Calculated properties

compound, symmetry, case, theory, remark, result
CsKRbIrH6, F-43m, -, BEEF-vdW, -, average volume per atom 17.6 Å³/atom
cadmium(II) selenide, "R3m, #160", "uniaxial [11̄00] strain of -3%, laterally clamped", r2SCAN, without LO-TO splitting, highest phonon wavenumber at q = 0 (without LO–TO splitting) 206 1/cm